First-principles data

reaction ZrCl4* + AlH2* → AlH2Cl* + ZrCl3* on Al-terminated D023-ZrAl3(110) | rev-vdW-DF2 (remark: this method missed its lab check) | Ea relative to separately adsorbed reactants 0.49 eV
β-SiC, Si self-interstitial (Si(i)), 3C polytype, charge 0, C2v symmetry, local vibrational mode: the 2nd highest of 4, mostly of atoms other than the defect's Si | PBEsol at r2SCAN's lattice (remark: may lie within the host's longitudinal optical band) | harmonic vibrational wavenumber 974 cm-1
hydroxylated (101) face of α-cristobalite SiO2 with 4.9 OH nm⁻² present as single silanols, band of the rock of CH3 bonded to Si (mixed with the antisymmetric Si-C stretch of CH3 bonded to Si; the 4th highest in wavenumber of 4 such; one mode per cell) at the reacting site after the step O-H* + SiMe3Cl → O-SiMe2Cl* + CH4, 1.6 nm² cell | r2SCAN+rVV10 (remark: not checked against measurements; the product may have lower forms) | out-of-plane IR intensity per cell 0.4 km/mol
Ir(111), with a quarter layer of O in fcc hollows (2×2), O atom (bonded to C, and to Ir of the surface) of intact adsorbed EtCOOH, coverage 0.98 per nm² | RPBE ΔSCF on r2SCAN+rVV10 geometries (remark: its lab check passed, but had no case like this; at best metastable, as a reacted form is lower) | O 1s core-level binding energy (CLBE, Fermi-level reference, aligned to one measured peak) 531.97 eV
fluorinated β-Ga2O3(010) slab with a terminal F density of 2.9 nm⁻² and a bridging F density of 8.7 nm⁻², etch step *GaF3 + *O + HF(g) + H2O(g) → *GaF3-F + *O-H + H2O(g) (HF splitting its H-F bond over GaF3 and O, with H2O as the proton's relay), 1.37 nm² cell | r2SCAN+rVV10 (remark: not checked against measurements; a barrierless path may exist; a higher saddle may lie on the way; the product is barely a minimum; the saddle covers only a later part of the step; the saddle covers only part of the step; the surface is metastable, as it has a lower form) | reverse barrier from the adsorbed products 0.01 eV
a-GaZnO (Ga:Zn = 5:1), O atom (of a hydroxyl; neighbours Ga at 1.96 Å (which has 4 O), Ga at 2.04 Å (5 O); H at 0.966 Å; 0.97 Å from the defect) at interstitial H (charge -1; as a hydroxyl; nearest metals Ga at 2.5 Å, Zn at 2.5 Å, Ga at 2.6 Å, Ga at 2.7 Å and Ga at 2.9 Å) | r2SCAN (remark: such values missed their lab check; a learned potential made the glass; metals trap two of the electrons) | electric quadrupole coupling constant C_Q of the O-17 nucleus -6.41 MHz | ηQ 0.86
m-HfO2, S incorporated on the O sublattice adjacent to Zr incorporated on the Hf sublattice (SO–ZrHf), in its lowest form at each charge | HSE06 (remark: its two charges lie on unlike sites or axes; not checked against measurements) | (0/−1) CTL above the VBM 5.29 eV | ∂(ε(0/-1) − E_VBM)/∂P 15 meV/GPa | pressure coefficient of EC − ε(0/-1) -15 meV/GPa
amorphous In-Ga-Zn oxide (In:Ga:Zn = 2:1:3), Zn atom (bonded to 4 O; 2.48 Å from the defect) at interstitial H (charge -1; as H on metal; nearest metals In at 1.8 Å, Zn at 2.4 Å, Zn at 2.5 Å, In at 2.8 Å and Zn at 3.0 Å) | r2SCAN (remark: such values missed their lab check; a learned potential made the glass; usually not the lowest form at this charge) | ⁶⁷Zn quadrupole coupling C_Q (eQV_zz/h) 21.4 MHz | ηQ 0.58
β-Si3N4(0001) functionalized with NH2 at 6.0/nm² and NH at 6.0/nm², band of the skeletal bend at CH bonded to two C and Hf (mixed with the bend of CH bonded to two C and Hf; 2 modes per cell) at the reacting site after the step N-H* + Hf(MeCp)2Me(OMe) → N-Hf(MeCp)2(OMe)* + CH4, 1.5 nm² cell | PBEsol (remark: not checked against measurements; the product may have lower forms; rough, from few k-points) | infrared intensity per cell, sum of the two in-plane polarizations 97 km/mol
tetragonal CuAl2 in I4/mcm, Ca diffusion by exchange with a vacancy, on Al's site, paired with a vacancy of Al | PBEsol on r2SCAN geometries (remark: not checked against measurements) | vacancy–solute binding energy, positive for attraction 1.48 eV
Si, substitutional Sn adjacent to substitutional Zn (SnSi–ZnSi), net spin 0 μB at charge 0 and 1 μB at charge -1 | HISS (remark: this method missed its lab check) | (0/−1) CTL above the VBM 0.56 eV | (0/−1) CTL below the CBM 0.86 eV
HfZrO4 in Pc, Cr incorporated on the Hf sublattice (CrHf), polar orthorhombic phase, Hf and Zr in alternate (001) planes, charge -1, spin 3/2, about C1 symmetry | HSE06 | total spin population on the Cr atoms 2.89 electrons | total spin population on the Hf atoms 0.01 electrons | total spin population on the O atoms 0.08 electrons | total spin population on the Zr atoms 0.02 electrons
Nb(110) with 3.3 F per nm² on its terrace, etch step *NbF + *F → NbF2(g) (the Nb is an adatom, and takes F from the terrace), 1.23 nm² cell | RPBE//r2SCAN+rVV10 (remark: not checked against measurements; the open-shell product is less sure) | energy to desorb the gaseous product 3.45 eV
hydroxylated wz-ZnO(0001) at a bridging-OH density of 5.6 nm⁻², reaction O-H* + SiCl4 → O-SiCl3* + HCl (first ligand exchange), 1.08 nm² cell | RPBE//r2SCAN+rVV10 (remark: r2SCAN+rVV10 missed its lab check on barriers; other bonds change too; the polar slab has an unscreened field; the saddle covers only part of the step) | overall kinetic barrier (largest E_later − E_earlier over all pairs of states, counting desorption) 0.76 eV
Al2O3 layer on the 4H-SiC(0001) surface, Si atom (bonded to 4 C at 1.86 to 1.91 Å; 3.6 Å from the defect's centre; 3.3 Å into the 4H-SiC from the interface at the Si face (0001) of 4H-SiC) at interstitial H (charge -1; 5.2 Å into the 4H-SiC from the interface at the Si face (0001) of 4H-SiC) in a stack | HSE06 ΔSCF (remark: atoms' shifts narrowly missed their lab check; one small model of the interface; the frozen core made Si's shifts 12% too large in test molecules) | Si 2p binding energy minus its average over interior sites of the 4H-SiC without the defect -0.38 eV
orthorhombic RhSi in Pnma, Cu diffusion by exchange with a vacancy, on Si's site, paired with a vacancy of Si, axes b < a < c, rich limits set by the pure elements or spontaneous vacancies, ignoring other compounds | RPBE on r2SCAN geometries (remark: the same calculation in r2SCAN missed its lab check; diffusion in real samples may be far faster) | diffusion activation energy at the equilibrium vacancy concentration under Rh-rich conditions 1.53 eV | diffusion activation energy at the equilibrium vacancy concentration under Si-rich conditions 3.11 eV
Hf2Si2O5N2 in the amorphous state, reaction Si-O + H2 → Si-H + H-O of one molecule with one Si-O bond, at one 1.63 Å bond picked as typical, with the attacked Si bonded to 1 O and 3 N, and the leaving O to 2 Si at an angle of 132° to the bond | PBE0-D3(BJ) on r2SCAN+rVV10 geometries (remark: a learned potential made the glass) | calculated zone-center band gap of the bare supercell before adding the molecule 4.85 eV | calculated zone-center band gap of the supercell with the intact molecule next to the reaction site 4.89 eV
the reaction Ni(dmap)2* → Ni(CH3N(CH3)CHCH(CH3)O)(dmap)* + H* on Ni/Si-terminated NiSi(111) precovered with 5.2 Cl per nm², 1.54 nm² cell, dmap: 1-dimethylamino-2-propoxide | RPBE//rev-vdW-DF2 (remark: the layer rearranges into a higher form than its reference, and a lower one may exist; the search may have missed a lower arrangement of the layer) | Ea,app (from the gas-phase reactant) 1.74 eV
gas-phase abstraction Ir(EtCp)(CO)2 + O → Ir(cyclo[C(CH2CH2)CHCHCHCH])(CO)2 + OH | PW6B95-D3(BJ)//ωB97X-D3(BJ) (remark: the same calculation in ωB97M-V missed its lab check on activation energies; the saddle lies below the separated products) | activation enthalpy at 298 K relative to the separated reactants on the triplet surface -26.9 kJ/mol
surface step Rh(acac)3* → Rh(acac)2* + acac* on a slab of Rh(111) carrying 5.7 preadsorbed CO per nm², 1.57 nm² cell, acac: acetylacetonate | harmonic transition-state theory on RPBE//rev-vdW-DF2 (remark: the saddle has no imaginary mode on a rigid slab; DFT didn't follow the whole path; may be too fast, as any rise to the separated fragments isn't counted; the reactant is unbound in this method, so this means little) | log10 kf(200 °C) in s⁻¹ 0.4 | log10 kf(300 °C) in s⁻¹ 2.7 | log10 kf(400 °C) in s⁻¹ 4.3
single Ti adatom on 3% biaxially tensile-strained W(110) | transition-state theory on RPBE with r2SCAN+rVV10's prefactor (remark: not checked against measurements) | adatom hop rate per path along the easy diffusion direction at 25 °C 13000 s⁻¹ | adatom hop rate per path along the easy diffusion direction at 100 °C 610000 s⁻¹ | adatom hop rate per path along the easy diffusion direction at 250 °C 5e+07 s⁻¹ | adatom hop rate per path along the easy diffusion direction at 400 °C 5.8e+08 s⁻¹
a-InZnO (In:Zn = 1:3), Zn atom (bonded to 4 O; 3.63 Å from the defect) at an O vacancy (charge +2; the missing O was bonded to 1 In and 2 Zn; nearest metals Zn at 2.2 Å, In at 2.2 Å, Zn at 2.2 Å, Zn at 2.5 Å and Zn at 2.8 Å) | LAK on r2SCAN geometries (remark: such values missed their lab check; a learned potential made the glass; the sign means little, as η is near 1) | ⁶⁷Zn quadrupole coupling C_Q (eQV_zz/h) 16.3 MHz
Ru(tmm)(CO)3 adsorbed on Ru(10-15) precovered with 2.4 tmm per nm², 1.69 nm² cell, tmm: trimethylenemethane | rev-vdW-DF2 (remark: this method missed its lab check on clean surfaces; a ligand is bound by another atom than usual) | binding energy to the surface (negative if bound) -3.28 eV
orthorhombic Mo2C in Pbcn, Cd incorporated on the Mo sublattice (CdMo), rich limits set by the pure elements or spontaneous vacancies, ignoring other compounds | optB86b-vdW on r2SCAN geometries (remark: not checked against measurements) | solution energy of Cd under Mo-rich conditions, relative to bulk Cd 2.83 eV | solution energy of Cd under C-rich conditions, relative to bulk Cd 2.55 eV
aqueous [TiOCl3(H2O)2]⁻ + H⁺ + e⁻ → [TiCl3(OH)(H2O)2]⁻ | r2SCAN-D4/SMD//B3LYP-D4 with no outer waters (remark: the same calculation in ωB97M-V/SMD missed its lab check; the method's mean absolute error on like measurements is 0.26 V) | E° vs SHE -0.49 V
α-Al2O3, C incorporated on the Al sublattice adjacent to Zr incorporated on the Al sublattice (CAl–ZrAl), charge -1, spin 1/2, about C1 symmetry, nucleus: Al with 6 O at 1.81 to 1.97 Å, 2.68 Å from the atom with the most spin | PBEsol on HSE06 geometries (remark: this charge is never the stable one; the isotropic part lacks core polarization) | ²⁷Al isotropic hyperfine coupling constant 72.5 MHz | ²⁷Al dipolar hyperfine coupling b (A∥ = a_iso + 2b) 2.98 MHz
hydroxylated hexagonal La2O3(0001) (10.0 OH/nm²), F atom (in F5W; bonded to W, and to La of the surface) of the adsorbed product of the step O-H* + WF6 → O-WF5* + HF, coverage 0.83 per nm² | HSE06 ΔSCF on r2SCAN+rVV10 geometries (remark: its lab check passed, but had no case like this; one of several forms of this termination; the surface is metastable, as it has a lower form; the product may have lower forms; a little less sure, as it converged slowly) | binding energy Eb of the fluorine 1s level with respect to the vacuum level of the surface without adsorbates (calibrated to one measured line) 687.60 eV
cubic ZrC in Fm-3m, Ni incorporated on the C sublattice (NiC) | r2SCAN | Ni Bader charge -1.21 e | local magnetic moment on Ni 0 μ_B | defect relaxation volume 8.7 Å³ | closest Ni-Zr contact 2.49 angstrom
amorphous Ga-Zn oxide (Ga:Zn = 1:1), O atom (neighbours Ga at 1.82 Å (which has 4 O), Ga at 1.90 Å (3 O), Zn at 1.96 Å (4 O); 3.5 Å from the defect) at an O vacancy (charge 0; the missing O was bonded to 3 Ga; nearest metals Ga at 1.5 Å, Ga at 1.9 Å, Ga at 2.1 Å, Zn at 3.2 Å and Zn at 3.6 Å), 1 eV broadening, energy scale calibrated to ZnO's measured peak | r2SCAN with a full core hole (remark: such values missed their lab check; a learned potential made the glass; includes a lasting rearrangement of the glass) | oxygen K-edge XAS onset (0.25 Mb cross-section threshold) 532.32 eV | O K-edge XAS centroid (528–548 eV) 538.67 eV | O K-edge NEXAFS peak energy (sole peak) 537.3 eV
antimony-doped 2H-MoTe2 (P63/mmc) at a doping level of 5.4×10²⁰ atoms/cm³ (2.08% Te-site substitution), bulk layered crystal, periodic array of neutral dopants, at the undoped r2SCAN+rVV10 lattice, no spin-orbit coupling | LAK on r2SCAN+rVV10 geometries (remark: not checked against measurements; the mass is rough, as the band is strongly mixed) | ratio of doped to pristine band group velocity at the Fermi level, with supercell folding corrected for 1.07
a-InZnO (In:Zn = 2:1), O atom (bonded to 2 In and 2 Zn; 3.45 Å from the defect) at an O vacancy (charge 0; the missing O was bonded to 4 In; nearest metals In at 1.4 Å, In at 2.0 Å, In at 2.4 Å, In at 2.8 Å and Zn at 3.7 Å) | HSE06 on r2SCAN geometries (remark: such values missed their lab check; a learned potential made the glass; the sign means little, as η is near 1) | electric quadrupole coupling constant C_Q of the O-17 nucleus -2.20 MHz
a-InGaO (In:Ga = 1:5), O atom (bonded to 3 Ga; to 4 Ga without the defect; 3.79 Å from the defect) at an O vacancy holding one H (charge +1; as H on metal; the missing O was bonded to 3 Ga; nearest metals Ga at 1.8 Å, Ga at 2.0 Å, Ga at 2.1 Å, Ga at 3.1 Å and Ga at 3.6 Å) | r2SCAN (remark: not checked against measurements; a learned potential made the glass; without the cell's charged background, about 0.2 eV higher per unit of positive charge; with the core hole its sign may differ) | initial-state ΔBE(O 1s) vs. the O mean in the defect-free film 0.35 eV | O 1s BE shift (initial state only, same atom, defective minus pristine) 0.03 eV